GeSiSn in P-3m1, neutral antisite Si on the Sn sublattice (Si_Sn), 24 atoms per supercell, pure elements as reference | DFT (PBEsol) | defect formation enthalpy ΔHf: -0.10 eV
Cu2ZnSnSeTe3 in Cm, (010) surface, 8.5 Å film | HSE06 hybrid DFT | ionization potential: 5.12 eV
InV2(100) surface in I4/mmm, 4.7 Å thick film | r2SCAN meta-GGA | γ_surf: 2.02 J m-2
CuMgO2 in Cmme, neutral Mg vacancy (V_Mg), 32-site supercell | r2SCAN meta-GGA | electronic density of states near the Fermi level (within about 0.4 eV): 0.230 states/eV per atom